Relaxed structures from a DFT study of interstitial Ta in Al2SbAs (P-4m2)

They can include metastable forms and reference structures, such as a clean host or a free molecule. Learned potentials proposed many of the starting structures, and made any amorphous part.

A periodic cell (Al24As12Sb12Ta, charge -1, net moment 2 μB), relaxed in DD-RSH-CAM:
49
Lattice="-4.1789 -8.3578 -5.9181 4.1789 -8.3578 5.9181 -8.3578 4.1789 5.9181" pbc="T T T"
As -2.099 -10.45 -2.963
As -6.302 -6.284 -2.959
Al -2.107 -12.544 -1.62
Al -6.267 -8.376 -1.599
Al -2.089 -8.367 -1.622
Al -6.251 -4.17 -1.636
Al -2.097 -4.184 -1.642
Sb -0.036 -12.506 -0.004
Sb -8.339 -8.352 0.024
Sb -4.176 -8.366 0.006
Sb -0.008 -8.358 -0.001
Sb -8.308 -4.204 -0.01
Sb -4.168 -4.193 -0.017
Sb -0.014 -4.185 -0.014
Al -0.066 -14.605 1.614
Al -4.183 -10.458 1.622
Al 0.009 -10.438 1.61
Al -8.367 -6.257 1.617
Al -4.164 -6.268 1.593
Al -0.019 -6.267 1.588
Al -8.287 -2.129 1.637
Al -4.155 -2.101 1.578
Al 0.013 -2.094 1.586
As -2.088 -10.44 2.948
As 2.077 -6.262 2.943
As -10.458 -2.102 2.924
As -2.078 -2.095 2.947
As -6.253 -10.43 3.03
As 2.081 -10.432 2.975
As -2.092 -6.275 2.976
As -6.258 -6.218 2.95
As -6.217 -2.086 2.976
Al -6.201 -12.627 4.271
Al -2.1 -8.376 4.322
Al -6.304 -8.264 4.294
Al 2.093 -8.325 4.313
Al -6.257 -4.161 4.34
Al -2.101 -4.177 4.319
Al -6.255 -0.006 4.339
Ta -6.262 -10.451 5.926
Sb 0.002 -8.364 5.907
Sb -4.19 -8.341 5.926
Sb -0.01 -4.174 5.917
Sb -4.171 -4.155 5.951
Al -4.219 -6.259 7.524
Al -0.016 -6.276 7.495
Al -4.164 -2.068 7.562
As -2.101 -6.322 8.85
Sb -4.154 -4.2 11.804

A periodic cell (Al24As12Sb12Ta, charge -1), relaxed in DD-RSH-CAM:
49
Lattice="-4.1789 -8.3578 -5.9181 4.1789 -8.3578 5.9181 -8.3578 4.1789 5.9181" pbc="T T T"
As -2.109 -10.448 -2.953
As -6.263 -6.282 -2.97
As -2.093 -6.276 -2.957
Al -2.09 -12.552 -1.617
Al -6.275 -8.37 -1.592
Al -2.095 -8.365 -1.611
Al -6.259 -4.169 -1.626
Al -2.09 -4.18 -1.627
Sb -0.026 -12.519 -0.005
Sb -4.179 -8.366 0.004
Sb -0.013 -8.366 0.002
Sb -8.35 -8.347 0.022
Sb -8.311 -4.195 0.003
Sb -4.175 -4.187 -0.014
Sb -0.01 -4.17 -0.006
Al -0.017 -14.642 1.606
Al -4.177 -10.457 1.604
Al 0.005 -10.456 1.6
Al -8.377 -6.254 1.613
Al -4.172 -6.266 1.592
Al -0.011 -6.266 1.573
Al -8.323 -2.09 1.638
Al -4.176 -2.094 1.573
Al -0.005 -2.082 1.598
As -2.09 -10.441 2.947
As -6.256 -10.425 2.962
As 2.077 -10.442 2.966
As -6.266 -6.258 2.966
As -2.085 -6.268 2.959
As -6.247 -2.087 2.979
As -2.1 -2.098 2.962
Al -6.235 -12.559 4.281
Al -2.102 -8.365 4.316
Al -6.259 -8.326 4.303
Al 2.094 -8.337 4.303
Al -6.271 -4.183 4.341
Al -2.101 -4.186 4.328
Al -6.259 0.012 4.342
Ta -6.257 -10.447 5.924
Sb 0.003 -8.362 5.901
Sb -4.163 -8.324 5.94
Sb -4.184 -4.173 5.94
Sb 0.001 -4.178 5.91
Al -4.197 -6.263 7.541
Al 0.009 -6.275 7.489
Al -4.172 -2.082 7.535
As -2.071 -6.276 8.873
As -6.28 -2.086 8.854
Sb -4.173 -4.213 11.802

A periodic cell (Al24As12Sb12Ta, net moment 3 μB), relaxed in DD-RSH-CAM:
49
Lattice="-4.1789 -8.3578 -5.9181 4.1789 -8.3578 5.9181 -8.3578 4.1789 5.9181" pbc="T T T"
As -6.317 -6.284 -2.952
Al -2.103 -12.541 -1.632
Al -6.269 -8.375 -1.594
Al -2.088 -8.375 -1.609
Al -6.271 -4.168 -1.634
Al -2.106 -4.176 -1.629
Sb -4.176 -12.53 -0.004
Sb -0.036 -12.499 -0.006
Sb -4.178 -8.363 0.007
Sb -0.004 -8.361 0
Sb -8.335 -8.343 0.033
Sb -8.357 -4.162 -0.015
Sb -4.187 -4.193 -0.017
Sb -0.02 -4.176 -0.011
Al -0.07 -14.591 1.64
Al -4.177 -10.456 1.611
Al 0.007 -10.436 1.618
Al -4.16 -6.266 1.588
Al -0.023 -6.265 1.585
Al -8.363 -6.239 1.615
Al -4.138 -2.1 1.572
Al 0.013 -2.091 1.598
Al -8.271 -2.111 1.697
As 2.075 -6.26 2.939
As -6.253 -6.202 2.942
As -10.45 -2.103 2.935
As -6.252 -10.444 3.025
As -2.091 -10.441 2.95
As 2.083 -10.435 2.972
As -10.45 -6.266 2.951
As -2.093 -6.27 2.973
As -6.183 -2.096 2.993
As -2.073 -2.091 2.952
Al -6.234 -12.65 4.218
Al -2.095 -8.371 4.309
Al -6.316 -8.259 4.266
Al 2.097 -8.326 4.301
Al -2.09 -4.176 4.319
Al -6.245 -4.166 4.357
Al -6.254 -0.022 4.354
Ta -6.275 -10.445 5.931
Sb -4.193 -8.37 5.918
Sb 0.008 -8.367 5.898
Sb -4.153 -4.17 5.957
Al -4.217 -6.278 7.521
Al -0.014 -6.28 7.479
Al -4.17 -2.073 7.556
As -2.098 -6.363 8.834
Sb -4.147 -4.195 11.806

A periodic cell (Al24As12Sb12Ta, net moment 1 μB), relaxed in DD-RSH-CAM with forces of up to 0.12 eV/Å left:
49
Lattice="-4.1789 -8.3578 -5.9181 4.1789 -8.3578 5.9181 -8.3578 4.1789 5.9181" pbc="T T T"
As -2.104 -10.454 -2.953
As -6.282 -6.279 -2.959
Al -2.116 -12.549 -1.615
Al -6.267 -8.376 -1.593
Al -2.088 -8.376 -1.607
Al -6.251 -4.158 -1.631
Al -2.101 -4.174 -1.625
Sb -0.045 -12.496 -0.011
Sb -8.341 -8.353 0.022
Sb -4.179 -8.369 0.006
Sb -0.009 -8.351 -0.002
Sb -8.307 -4.215 -0.014
Sb -4.175 -4.19 -0.014
Sb -0.015 -4.185 -0.015
Al -0.054 -14.594 1.6
Al -4.176 -10.457 1.619
Al 0.022 -10.43 1.599
Al -8.377 -6.261 1.611
Al -4.161 -6.27 1.585
Al -0.019 -6.265 1.581
Al -8.297 -2.122 1.633
Al -4.166 -2.097 1.571
Al 0.016 -2.096 1.581
As -2.074 -10.439 2.934
As 2.074 -6.259 2.939
As -10.45 -2.1 2.939
As -2.081 -2.093 2.942
As -6.258 -10.443 3.032
As 2.086 -10.43 2.98
As -2.092 -6.275 2.973
As -6.259 -6.232 2.951
As -6.235 -2.095 2.98
Al -6.218 -12.633 4.279
Al -2.089 -8.379 4.317
Al -6.306 -8.269 4.312
Al 2.081 -8.32 4.311
Al -2.093 -4.178 4.322
Al -6.258 -4.175 4.359
Al -6.258 -0.006 4.351
Ta -6.26 -10.448 5.932
Sb 0.001 -8.368 5.906
Sb -4.17 -8.327 5.927
Sb -4.163 -4.156 5.948
Sb -0.014 -4.17 5.923
Al -4.218 -6.256 7.519
Al 0.004 -6.278 7.479
Al -4.173 -2.071 7.551
As -2.087 -6.319 8.845
Sb -4.171 -4.204 11.796
